Computed values

YN(100) [Fm-3m]/Al2O3(01-12) [R-3c] | r2SCAN+rVV10 with HSE06 band edges | valence offset (film less substrate): 2.76 eV | conduction offset (film less substrate): -4.37 eV
Ni2Si(101) [Pnma]/SrMg2As2(0001) [P-3m1] interface | r2SCAN+rVV10 (remark: this method failed a lab check: work of separation) | work of separation: 1.61 J/m²
Al(110) [Fm-3m]/BaS3(101) [P-421m] interface | r2SCAN+rVV10 | shortest distance across: 2.24 Å | interface dipole: 0.225 eV
Fe2MnSi (331) surface (Fm-3m) | DFT-r2SCAN | surface energy: 2.50 J/m²
single-layer WSSe (S side down) on an Al(110) electrode | r2SCAN+rVV10 | unrelaxed work of separation: 0.588 J/m² | spacing: 2.53 Å | work function of the contact: 4.07 eV | change of vacuum level on adding the sheet: -0.410 eV
Si3N4(0001) [P63/m]/MgAl2Se4(0001) [R-3m] | r2SCAN+rVV10 with HSE06 band edges | valence offset (film less substrate): 0.144 eV | conduction offset (film less substrate): 3.98 eV
CaZrO3(001) [Pnma]/BaSnO3(110) [Pm-3m], fit 2 | r2SCAN+rVV10 with HSE06 band edges | valence offset (film less substrate): 0.150 eV | conduction offset (film less substrate): 3.20 eV
Li(100) [Im-3m]/ZnSiAs2(100) [I-42d] | r2SCAN+rVV10 with HSE06 band edges (remark: this method failed a lab check: a barrier's change between two metals on one substrate) | electron barrier: 0.614 eV | hole barrier: 1.08 eV
CdF2(110) [Fm-3m]/CaF2(110) [Fm-3m] interface, fit 2 | r2SCAN+rVV10 | work of separation: 1.70 J/m² | shortest distance across: 2.33 Å | interface dipole: 0.501 eV
K(110) [Im-3m]/Ni3B(011) [Pnma] interface | r2SCAN+rVV10 | work of separation: 1.47 J/m² | shortest distance across: 3.03 Å | contact potential: -2.51 eV
PdF4(010) [Fdd2]/InNbO4(010) [P2/c] interface | r2SCAN+rVV10 | work of separation: 0.676 J/m² | shortest distance across: 2.28 Å | interface dipole: 3.07 eV
I4/mmm Ba2ZrO4(001) on I41/amd Mg2NF(001) | r2SCAN+rVV10 with HSE06 band edges | valence offset (film less substrate): -1.49 eV | conduction offset (film less substrate): -0.548 eV